Simulation summary

α-quartz SiO2(0001) covered with geminal silanols at a density of 9.7 nm⁻², band of the Si-O stretch of OH bonded to Si (the lower in wavenumber of 2 such; one mode per cell), 1.4 nm² per periodic cell | PBEsol (remark: not checked against measurements; less sure, as it couples to atoms that were held) | out-of-plane IR intensity per cell 400 km/mol
β-Si3N4(0001) with 6.0 NH2 and 6.0 NH per nm², band of the rock of NH2 bonded to Si (mixed with the motion of the slab's own bonds; 7 modes per cell) at the reacting site before the step N-H* + MoF6 → N-MoF5* + HF, 1.5 nm² cell | PBEsol (remark: not checked against measurements; other bonds also changed, which the equation doesn't show) | out-of-plane IR intensity per cell 6.4 km/mol
hydroxylated monoclinic HfO2(-111), with 2.3 terminal OH and 2.3 bridging OH per nm², band of the bend of CH bonded to two C and Ru (the 6th highest in wavenumber of 6 such; 5 modes per cell) at the reacting site after the step O-H* + RuCp2 → O-Ru(C5H5)* + CpH, 1.3 nm² cell | PBEsol (remark: not checked against measurements; the product may have lower forms) | out-of-plane IR intensity per cell 24 km/mol
H/Si(001)-(2×1) (fully covered apart from the reacting sites), band of the umbrella of CH3 bonded to Si (one mode per cell) at the reacting site after the step SiH3CH3(g) → SiH3* + CH3* (at the two atoms of one dimer (bare Si and bare Ge)), 2.4 nm² per periodic cell | rev-vdW-DF2 (remark: not checked against measurements; the product may have lower forms) | out-of-plane IR intensity per cell 5.5 km/mol